- Ruddlesden-Popper Ba<sub>2</sub>ZrO<sub>4</sub>, +2% [100] uniaxial strain: HSE06+BSE BSE refractive index at 589 nm 2.172
- Sr<sub>2</sub>TeCl<sub>2</sub> in P-3m1, No. 164: HSE06+BSE BSE refractive index at 589 nm 2.252
- Ge<sub>4</sub>S<sub>7</sub>O in P1, No. 1: HSE06+BSE BSE refractive index at 589 nm 2.637
- ordered Ge<sub>0.5</sub>Si<sub>0.5</sub>O<sub>2</sub> in Cmmm, No. 65, [001], [100] shear strain component = +3%: HSE06+BSE BSE refractive index at 589 nm 1.933